Relaxed structures from a DFT study of these cases:
- the reaction Sn(dmae)* + Hdmae(g) → Sn(dmae)2* + H* (on O) (dmae = 2-dimethylaminoethoxide) at a top Sn atom (originally bonded to 5 O) on bare rutile SnO2(110)
- a top Sn atom (originally bonded to 5 O) carrying 1 dmae (the surface has 1 H on its O atoms; dmae = 2-dimethylaminoethoxide) on bare rutile SnO2(110)
- a top Sn atom (originally bonded to 5 O) carrying 2 dmae (the surface has 2 H on its O atoms; dmae = 2-dimethylaminoethoxide) on bare rutile SnO2(110)

They can include metastable forms and reference structures, such as a clean host or a free molecule. Learned potentials proposed many of the starting structures, and made any amorphous part.

A slab (C8H22N2O98Sn48), relaxed in r2SCAN+rVV10 with the first 72 atoms held:
178
Lattice="11.7086 0 0 4.0184 10.9974 0 0 0 32.5" pbc="T T F"
O 7.163 0.916 6
O 9.784 2.749 6
O 12.405 4.582 6
O 3.318 6.415 6
O 5.939 8.248 6
O 8.56 10.081 6
Sn 5.852 0 7.164
Sn 8.473 1.833 7.164
Sn 11.095 3.666 7.164
Sn 13.716 5.498 7.164
Sn 4.628 7.331 7.164
Sn 7.25 9.164 7.164
O 9.682 0.104 7.285
O 4.644 1.728 7.286
O 12.303 1.937 7.285
O 7.265 3.561 7.286
O 3.216 3.77 7.285
O 9.886 5.394 7.286
O 5.837 5.603 7.285
O 12.507 7.226 7.286
O 8.458 7.436 7.285
O 3.42 9.059 7.286
O 11.079 9.269 7.285
O 6.041 10.892 7.286
Sn 11.706 0 7.57
Sn 2.619 1.833 7.57
Sn 5.24 3.666 7.57
Sn 7.861 5.498 7.57
Sn 10.482 7.331 7.57
Sn 13.104 9.164 7.57
O 7.163 0.916 8.616
O 9.784 2.749 8.616
O 12.405 4.582 8.616
O 3.318 6.415 8.616
O 5.939 8.248 8.616
O 8.56 10.08 8.616
O 11.706 0 9.556
O 2.619 1.833 9.556
O 5.24 3.666 9.556
O 7.861 5.499 9.556
O 10.482 7.332 9.556
O 13.103 9.165 9.556
Sn 7.163 0.916 10.634
Sn 9.784 2.749 10.634
Sn 12.405 4.582 10.634
Sn 3.317 6.415 10.634
Sn 5.939 8.248 10.634
Sn 8.56 10.081 10.634
O 9.226 0.756 10.745
O 5.099 1.077 10.744
O 11.847 2.589 10.745
O 7.72 2.91 10.744
O 2.76 4.421 10.745
O 10.341 4.743 10.744
O 5.381 6.254 10.745
O 12.962 6.576 10.744
O 8.002 8.087 10.745
O 3.875 8.409 10.744
O 10.623 9.92 10.745
O 6.496 10.242 10.744
Sn 1.308 0.916 10.898
Sn 3.929 2.749 10.898
Sn 6.551 4.582 10.898
Sn 9.172 6.415 10.898
Sn 11.793 8.248 10.898
Sn 14.414 10.081 10.898
O 11.706 0 12.166
O 2.619 1.833 12.166
O 5.24 3.666 12.166
O 7.861 5.498 12.166
O 10.482 7.331 12.166
O 13.104 9.164 12.166
O 7.163 0.926 12.717
O 9.808 2.793 12.735
O 12.401 4.605 12.718
O 5.935 8.229 12.719
O 8.564 10.071 12.72
O 3.276 6.392 12.751
Sn 5.854 0.003 13.983
Sn 8.496 1.845 13.961
Sn 4.597 7.32 13.981
Sn 7.239 9.164 13.978
O 9.643 0.159 14.13
O 4.681 1.659 14.143
O 12.269 1.979 14.14
Sn 11.139 3.708 14.068
Sn 13.677 5.462 14.112
O 11.041 9.335 14.145
O 6.078 10.828 14.146
O 7.308 3.511 14.163
Sn 5.236 3.653 14.226
O 3.195 3.807 14.15
O 9.891 5.366 14.197
Sn 7.843 5.507 14.217
O 5.79 5.652 14.154
O 12.537 7.196 14.181
Sn 10.492 7.337 14.229
O 8.418 7.498 14.174
O 3.464 9.02 14.154
Sn 13.112 9.17 14.232
Sn 11.706 0.011 14.251
Sn 2.608 1.836 14.256
O 7.176 0.92 15.322
O 9.796 2.701 15.322
O 5.942 8.236 15.317
O 8.562 10.074 15.331
O 12.391 4.571 15.396
O 3.323 6.457 15.365
O 5.25 3.614 16.247
O 11.694 0.044 16.291
O 2.63 1.743 16.28
O 7.78 5.526 16.269
O 10.464 7.456 16.277
O 13.119 9.212 16.261
Sn 7.173 0.928 17.297
Sn 9.819 2.784 17.285
O 2.7 4.439 17.298
O 10.355 4.733 17.321
Sn 5.934 8.237 17.29
Sn 8.555 10.095 17.304
Sn 3.287 6.385 17.359
Sn 9.188 6.396 17.505
O 9.189 0.834 17.627
O 5.153 1.035 17.61
O 7.769 2.888 17.612
Sn 6.495 4.546 17.616
O 5.386 6.302 17.631
O 7.988 8.105 17.61
Sn 11.851 8.289 17.636
O 3.92 8.355 17.576
O 10.583 9.967 17.645
O 6.543 10.154 17.639
Sn 1.3 0.914 17.736
Sn 3.871 2.77 17.686
O 12.947 6.541 17.651
Sn 14.434 10.092 17.729
O 11.769 2.654 17.851
Sn 12.429 4.591 18.101
O 2.649 1.783 18.897
O 5.238 3.662 18.871
O 7.914 5.472 18.87
O 10.431 7.346 18.883
O 13.091 9.182 18.894
O 4.041 10.959 18.926
H 3.189 6.184 19.403
H 10.797 6.549 19.41
H 8.341 4.871 19.607
O 11.128 5.094 19.693
O 2.011 4.466 19.764
H 9.967 2.496 20.078
H 8.23 2.122 20.183
C 2.602 5.572 20.234
H 4.52 4.731 20.585
H 13.619 6.349 20.613
C 9.065 2.606 20.686
N 8.741 4.015 20.902
H 11.553 3.581 21.035
H 6.673 3.671 21.023
C 11.182 4.612 21.009
C 3.785 5.281 21.181
H 3.776 2.7 21.346
H 4.209 6.243 21.492
H 9.253 2.08 21.633
C 7.466 4.125 21.621
C 9.804 4.712 21.646
H 11.87 5.199 21.632
H 9.51 5.764 21.711
H 2.101 2.979 21.777
H 7.225 5.178 21.768
C 3.134 3.115 22.123
N 3.474 4.503 22.349
H 7.512 3.631 22.601
H 9.865 4.316 22.674
H 3.271 2.559 23.055
H 13.337 5.197 23.161
C 2.706 5.147 23.385
H 3.069 6.165 23.539
H 2.818 4.59 24.318

A slab (C8H22N2O98Sn48), relaxed in r2SCAN+rVV10 with the first 72 atoms held:
178
Lattice="11.7086 0 0 4.0184 10.9974 0 0 0 32.5" pbc="T T F"
O 7.163 0.916 6
O 9.784 2.749 6
O 12.405 4.582 6
O 3.318 6.415 6
O 5.939 8.248 6
O 8.56 10.081 6
Sn 5.852 0 7.164
Sn 8.473 1.833 7.164
Sn 11.095 3.666 7.164
Sn 13.716 5.498 7.164
Sn 4.628 7.331 7.164
Sn 7.25 9.164 7.164
O 9.682 0.104 7.285
O 4.644 1.728 7.286
O 12.303 1.937 7.285
O 7.265 3.561 7.286
O 3.216 3.77 7.285
O 9.886 5.394 7.286
O 5.837 5.603 7.285
O 12.507 7.226 7.286
O 8.458 7.436 7.285
O 3.42 9.059 7.286
O 11.079 9.269 7.285
O 6.041 10.892 7.286
Sn 11.706 0 7.57
Sn 2.619 1.833 7.57
Sn 5.24 3.666 7.57
Sn 7.861 5.498 7.57
Sn 10.482 7.331 7.57
Sn 13.104 9.164 7.57
O 7.163 0.916 8.616
O 9.784 2.749 8.616
O 12.405 4.582 8.616
O 3.318 6.415 8.616
O 5.939 8.248 8.616
O 8.56 10.08 8.616
O 11.706 0 9.556
O 2.619 1.833 9.556
O 5.24 3.666 9.556
O 7.861 5.499 9.556
O 10.482 7.332 9.556
O 13.103 9.165 9.556
Sn 7.163 0.916 10.634
Sn 9.784 2.749 10.634
Sn 12.405 4.582 10.634
Sn 3.317 6.415 10.634
Sn 5.939 8.248 10.634
Sn 8.56 10.081 10.634
O 9.226 0.756 10.745
O 5.099 1.077 10.744
O 11.847 2.589 10.745
O 7.72 2.91 10.744
O 2.76 4.421 10.745
O 10.341 4.743 10.744
O 5.381 6.254 10.745
O 12.962 6.576 10.744
O 8.002 8.087 10.745
O 3.875 8.409 10.744
O 10.623 9.92 10.745
O 6.496 10.242 10.744
Sn 1.308 0.916 10.898
Sn 3.929 2.749 10.898
Sn 6.551 4.582 10.898
Sn 9.172 6.415 10.898
Sn 11.793 8.248 10.898
Sn 14.414 10.081 10.898
O 11.706 0 12.166
O 2.619 1.833 12.166
O 5.24 3.666 12.166
O 7.861 5.498 12.166
O 10.482 7.331 12.166
O 13.104 9.164 12.166
O 3.275 6.412 12.746
O 5.913 8.234 12.701
O 8.588 10.101 12.699
O 7.185 0.937 12.754
O 9.772 2.768 12.784
O 12.392 4.602 12.787
Sn 7.243 9.175 13.908
Sn 5.878 0.024 14.026
Sn 4.598 7.312 14.006
O 9.659 0.174 14.128
Sn 8.486 1.849 14.112
O 12.259 1.996 14.127
Sn 11.086 3.672 14.091
O 3.168 3.821 14.136
Sn 13.704 5.496 14.109
O 5.795 5.656 14.109
O 8.414 7.496 14.117
O 3.466 9.018 14.145
O 11.042 9.317 14.141
O 6.071 10.847 14.125
Sn 11.706 0.017 14.228
O 4.667 1.677 14.159
Sn 2.604 1.843 14.233
O 7.293 3.513 14.169
Sn 5.228 3.668 14.228
O 9.916 5.354 14.165
Sn 7.852 5.5 14.204
O 12.534 7.184 14.197
Sn 10.472 7.336 14.216
Sn 13.112 9.182 14.203
O 5.958 8.262 15.271
O 8.504 10.076 15.255
O 7.174 0.901 15.412
O 3.359 6.404 15.405
O 9.817 2.768 15.493
O 12.412 4.519 15.479
O 5.164 3.696 16.234
O 7.825 5.504 16.206
O 10.443 7.298 16.249
O 13.147 9.28 16.197
O 11.722 0.078 16.256
O 2.521 1.878 16.26
Sn 5.941 8.252 17.229
O 10.522 9.841 17.221
Sn 8.549 10.084 17.223
O 13.038 6.684 17.277
O 5.064 1.005 17.439
Sn 7.142 0.838 17.49
O 7.617 2.855 17.488
Sn 12.423 4.74 17.521
O 10.382 4.758 17.51
O 5.396 6.33 17.472
Sn 3.35 6.444 17.486
Sn 11.824 8.312 17.469
O 3.936 8.416 17.543
O 6.545 10.161 17.545
O 9.247 0.881 17.598
Sn 9.62 2.872 17.564
O 2.722 4.491 17.616
Sn 6.497 4.567 17.602
Sn 9.107 6.403 17.562
O 7.975 8.139 17.607
Sn 14.416 10.149 17.638
Sn 1.35 0.852 17.669
Sn 3.912 2.734 17.653
O 11.735 2.647 18.231
O 5.197 3.691 18.843
O 7.832 5.498 18.785
O 10.528 7.33 18.844
O 12.975 9.292 18.772
O 2.649 1.777 18.86
O 4.101 10.873 18.866
H 11.105 6.653 19.284
O 6.989 0.305 19.404
O 12.329 5.464 19.459
H 11.662 10.586 19.495
C 11.778 2.527 19.723
N 3.558 6.506 19.921
H 5.584 7.156 19.872
H 10.147 1.148 19.969
H 0.829 1.803 19.989
N 9.422 3.12 19.981
H 5.355 5.395 20.048
H 12.087 3.494 20.083
H 3.162 4.446 20.069
H 7.837 1.718 20.236
H 10.62 4.865 20.172
H 13.788 8.024 20.172
H 3.738 8.591 20.156
C 10.458 2.132 20.317
H 7.359 3.425 20.265
C 4.98 6.375 20.328
H 8.897 5.074 20.519
C 3.086 7.787 20.496
C 8.126 2.713 20.561
C 9.749 4.413 20.625
C 2.849 5.362 20.57
C 13.053 5.476 20.66
H 12.782 6.394 21.195
H 12.743 4.648 21.32
H 10.592 2.081 21.407
H 5.037 6.497 21.415
H 3.21 5.309 21.607
H 3.139 7.725 21.589
H 8.225 2.728 21.654
H 9.948 4.218 21.686

A slab (C8H22N2O98Sn48), relaxed in r2SCAN+rVV10 with the first 72 atoms held:
178
Lattice="11.7086 0 0 4.0184 10.9974 0 0 0 32.5" pbc="T T F"
O 7.163 0.916 6
O 9.784 2.749 6
O 12.405 4.582 6
O 3.318 6.415 6
O 5.939 8.248 6
O 8.56 10.081 6
Sn 5.852 0 7.164
Sn 8.473 1.833 7.164
Sn 11.095 3.666 7.164
Sn 13.716 5.498 7.164
Sn 4.628 7.331 7.164
Sn 7.25 9.164 7.164
O 9.682 0.104 7.285
O 4.644 1.728 7.286
O 12.303 1.937 7.285
O 7.265 3.561 7.286
O 3.216 3.77 7.285
O 9.886 5.394 7.286
O 5.837 5.603 7.285
O 12.507 7.226 7.286
O 8.458 7.436 7.285
O 3.42 9.059 7.286
O 11.079 9.269 7.285
O 6.041 10.892 7.286
Sn 11.706 0 7.57
Sn 2.619 1.833 7.57
Sn 5.24 3.666 7.57
Sn 7.861 5.498 7.57
Sn 10.482 7.331 7.57
Sn 13.104 9.164 7.57
O 7.163 0.916 8.616
O 9.784 2.749 8.616
O 12.405 4.582 8.616
O 3.318 6.415 8.616
O 5.939 8.248 8.616
O 8.56 10.08 8.616
O 11.706 0 9.556
O 2.619 1.833 9.556
O 5.24 3.666 9.556
O 7.861 5.499 9.556
O 10.482 7.332 9.556
O 13.103 9.165 9.556
Sn 7.163 0.916 10.634
Sn 9.784 2.749 10.634
Sn 12.405 4.582 10.634
Sn 3.317 6.415 10.634
Sn 5.939 8.248 10.634
Sn 8.56 10.081 10.634
O 9.226 0.756 10.745
O 5.099 1.077 10.744
O 11.847 2.589 10.745
O 7.72 2.91 10.744
O 2.76 4.421 10.745
O 10.341 4.743 10.744
O 5.381 6.254 10.745
O 12.962 6.576 10.744
O 8.002 8.087 10.745
O 3.875 8.409 10.744
O 10.623 9.92 10.745
O 6.496 10.242 10.744
Sn 1.308 0.916 10.898
Sn 3.929 2.749 10.898
Sn 6.551 4.582 10.898
Sn 9.172 6.415 10.898
Sn 11.793 8.248 10.898
Sn 14.414 10.081 10.898
O 11.706 0 12.166
O 2.619 1.833 12.166
O 5.24 3.666 12.166
O 7.861 5.498 12.166
O 10.482 7.331 12.166
O 13.104 9.164 12.166
O 3.271 6.42 12.712
O 5.933 8.261 12.695
O 8.58 10.107 12.706
O 7.184 0.941 12.752
O 9.766 2.772 12.789
O 12.363 4.589 12.77
Sn 4.617 7.332 13.937
Sn 7.251 9.179 13.938
Sn 5.874 0.032 14.021
Sn 13.681 5.485 14.036
O 9.655 0.169 14.12
Sn 8.484 1.848 14.115
O 12.259 1.999 14.114
Sn 11.073 3.666 14.108
O 3.163 3.831 14.117
O 5.792 5.666 14.079
O 8.416 7.497 14.118
O 3.466 9.016 14.142
O 11.038 9.319 14.146
O 6.075 10.847 14.149
Sn 11.702 0.021 14.229
O 4.664 1.688 14.17
Sn 2.602 1.851 14.237
O 7.294 3.519 14.19
Sn 5.228 3.679 14.244
O 9.908 5.353 14.195
Sn 7.845 5.506 14.225
O 12.535 7.179 14.176
Sn 10.472 7.337 14.227
Sn 13.105 9.184 14.206
O 3.373 6.389 15.28
O 5.947 8.232 15.283
O 8.536 10.058 15.266
O 7.162 0.911 15.404
O 9.832 2.732 15.5
O 12.411 4.543 15.467
O 7.766 5.568 16.238
O 13.127 9.264 16.2
O 11.71 0.089 16.252
O 2.499 1.936 16.26
O 5.158 3.77 16.258
O 10.458 7.306 16.269
Sn 3.346 6.439 17.247
O 13.052 6.71 17.236
Sn 8.545 10.096 17.234
O 5.029 1.038 17.33
Sn 5.944 8.239 17.256
O 10.53 9.893 17.356
O 9.195 0.805 17.527
Sn 7.097 0.911 17.48
O 7.662 2.895 17.501
O 10.324 4.703 17.522
Sn 12.386 4.787 17.512
Sn 11.82 8.324 17.518
O 3.913 8.387 17.513
O 6.532 10.164 17.516
Sn 9.668 2.765 17.585
O 2.734 4.551 17.642
Sn 9.119 6.404 17.59
O 7.969 8.151 17.594
Sn 14.411 10.123 17.637
Sn 1.363 0.87 17.654
Sn 3.912 2.772 17.684
Sn 6.51 4.59 17.691
O 5.344 6.343 17.657
O 11.816 2.713 18.216
O 7.85 5.556 18.843
O 10.457 7.432 18.823
O 13.051 9.212 18.813
O 4.105 10.885 18.833
O 2.677 1.746 18.856
O 5.226 3.66 18.883
O 6.844 0.625 19.441
O 12.271 5.344 19.43
H 11.22 10.738 19.595
C 11.934 2.687 19.711
H 13.532 6.972 19.765
H 10.789 7.169 19.77
H 12.044 1.641 19.981
N 9.515 2.552 19.993
H 12.837 3.218 19.974
H 10.398 0.61 20.117
H 10.6 4.331 20.094
C 13.2 6.024 20.223
H 7.433 2.67 20.315
H 8.273 4.243 20.27
H 8.643 0.696 20.407
C 10.724 3.288 20.367
H 2.384 5.415 20.44
C 9.594 1.184 20.565
C 8.333 3.21 20.6
H 12.409 8.903 20.92
N 11.29 7.17 21.311
H 10.696 9.18 21.282
H 10.875 3.229 21.455
C 12.489 6.337 21.534
C 11.575 8.588 21.549
H 9.777 1.29 21.641
H 8.446 3.163 21.691
H 9.911 5.7 21.895
H 9.284 7.351 21.873
H 12.172 5.39 21.976
C 10.153 6.738 22.12
H 13.173 6.823 22.242
H 11.811 8.775 22.606
H 10.355 6.834 23.196

A slab (C8H22N2O98Sn48), relaxed in r2SCAN+rVV10 with the first 72 atoms held:
178
Lattice="11.7086 0 0 4.0184 10.9974 0 0 0 32.5" pbc="T T F"
O 7.163 0.916 6
O 9.784 2.749 6
O 12.405 4.582 6
O 3.318 6.415 6
O 5.939 8.248 6
O 8.56 10.081 6
Sn 5.852 0 7.164
Sn 8.473 1.833 7.164
Sn 11.095 3.666 7.164
Sn 13.716 5.498 7.164
Sn 4.628 7.331 7.164
Sn 7.25 9.164 7.164
O 9.682 0.104 7.285
O 4.644 1.728 7.286
O 12.303 1.937 7.285
O 7.265 3.561 7.286
O 3.216 3.77 7.285
O 9.886 5.394 7.286
O 5.837 5.603 7.285
O 12.507 7.226 7.286
O 8.458 7.436 7.285
O 3.42 9.059 7.286
O 11.079 9.269 7.285
O 6.041 10.892 7.286
Sn 11.706 0 7.57
Sn 2.619 1.833 7.57
Sn 5.24 3.666 7.57
Sn 7.861 5.498 7.57
Sn 10.482 7.331 7.57
Sn 13.104 9.164 7.57
O 7.163 0.916 8.616
O 9.784 2.749 8.616
O 12.405 4.582 8.616
O 3.318 6.415 8.616
O 5.939 8.248 8.616
O 8.56 10.08 8.616
O 11.706 0 9.556
O 2.619 1.833 9.556
O 5.24 3.666 9.556
O 7.861 5.499 9.556
O 10.482 7.332 9.556
O 13.103 9.165 9.556
Sn 7.163 0.916 10.634
Sn 9.784 2.749 10.634
Sn 12.405 4.582 10.634
Sn 3.317 6.415 10.634
Sn 5.939 8.248 10.634
Sn 8.56 10.081 10.634
O 9.226 0.756 10.745
O 5.099 1.077 10.744
O 11.847 2.589 10.745
O 7.72 2.91 10.744
O 2.76 4.421 10.745
O 10.341 4.743 10.744
O 5.381 6.254 10.745
O 12.962 6.576 10.744
O 8.002 8.087 10.745
O 3.875 8.409 10.744
O 10.623 9.92 10.745
O 6.496 10.242 10.744
Sn 1.308 0.916 10.898
Sn 3.929 2.749 10.898
Sn 6.551 4.582 10.898
Sn 9.172 6.415 10.898
Sn 11.793 8.248 10.898
Sn 14.414 10.081 10.898
O 11.706 0 12.166
O 2.619 1.833 12.166
O 5.24 3.666 12.166
O 7.861 5.498 12.166
O 10.482 7.331 12.166
O 13.104 9.164 12.166
O 7.194 0.933 12.724
O 3.308 6.421 12.739
O 5.915 8.228 12.722
O 8.563 10.077 12.702
O 9.786 2.767 12.754
O 12.401 4.58 12.756
Sn 5.86 0.011 13.955
Sn 2.02 5.506 14.034
Sn 4.603 7.313 14.05
Sn 7.237 9.162 13.957
O 9.65 0.166 14.135
O 4.685 1.674 14.121
Sn 8.501 1.857 14.058
Sn 11.085 3.664 14.066
O 3.165 3.817 14.138
O 5.798 5.651 14.143
O 8.413 7.491 14.129
O 3.458 9.007 14.142
O 11.036 9.325 14.135
O 6.078 10.838 14.124
Sn 11.708 0.01 14.229
Sn 2.624 1.83 14.246
O 12.277 2.006 14.159
O 7.294 3.507 14.157
Sn 5.226 3.667 14.239
O 9.927 5.356 14.17
Sn 7.859 5.493 14.223
O 12.525 7.174 14.169
Sn 10.465 7.349 14.229
Sn 13.107 9.168 14.212
O 7.153 0.904 15.31
O 5.961 8.24 15.31
O 8.562 10.076 15.288
O 12.411 4.609 15.403
O 3.316 6.376 15.417
O 9.803 2.772 15.451
H 12.072 5.331 15.967
O 0.01 0.017 16.234
O 7.867 5.479 16.234
O 13.1 9.188 16.209
O 2.659 1.803 16.261
O 5.179 3.665 16.256
O 10.439 7.321 16.276
Sn 7.181 0.907 17.284
Sn 5.93 8.203 17.284
Sn 8.56 10.07 17.267
O 12.892 6.444 17.383
O 9.193 0.769 17.535
O 7.766 2.86 17.5
O 5.319 6.272 17.532
Sn 3.227 6.4 17.516
O 3.903 8.356 17.472
O 10.598 9.934 17.545
O 5.159 0.993 17.582
Sn 9.839 2.751 17.561
Sn 6.53 4.556 17.625
Sn 9.137 6.368 17.64
O 7.983 8.121 17.571
Sn 11.844 8.224 17.573
O 6.535 10.146 17.556
Sn 14.43 10.071 17.619
Sn 1.317 0.908 17.655
O 11.863 2.644 17.671
Sn 3.923 2.732 17.719
O 10.421 4.731 17.828
O 2.699 4.454 17.923
Sn 12.419 4.508 18.56
O 7.746 5.594 18.828
O 13.095 9.157 18.804
O 4.065 10.886 18.829
O 2.683 1.709 18.871
O 5.364 3.517 18.853
O 10.395 7.461 18.888
H 11.005 6.877 19.47
H 7.454 2.28 19.85
O 12.206 6.109 19.846
H 5.549 7.1 19.81
H 8.421 0.744 19.877
H 4.444 8.534 19.92
N 9.555 2.532 20.043
H 0.901 1.616 20.059
N 3.505 6.634 20.082
H 8.529 4.387 20.173
H 4.746 4.922 20.204
C 8.309 1.754 20.277
O 12.271 3.631 20.348
C 4.666 7.531 20.289
H 13.816 8.17 20.396
H 10.596 0.773 20.54
H 3.052 4.606 20.534
H 10.249 4.441 20.638
C 12.073 2.296 20.708
C 9.334 3.859 20.679
C 3.855 5.326 20.676
C 10.612 1.823 20.829
C 14.097 7.233 20.876
C 12.871 6.362 21.061
H 8.141 1.667 21.356
H 4.884 7.6 21.361
H 13.098 5.425 21.573
H 0.813 2.16 21.702
H 9.072 3.694 21.731
H 12.191 6.93 21.711
H 4.024 5.458 21.753
H 10.283 1.905 21.873
H 2.789 7.443 21.879
